| Compound | Case | Theory | Remark | Initial mean ICOHP of intact Si–C backbonds, surface Si later bonded to 1 added Cl [eV] | Post-modification mean ICOHP of surviving back bonds to C at surface Si bonded to 1 added Cl [eV] |
|---|---|---|---|---|---|
| initially bare 4H-SiC(112̄0) after adsorption of 3.7 HCl per nm² | 1.07 nm² cell | r²SCAN+rVV10 | from a provisional projection | -8.46 | -7.39 |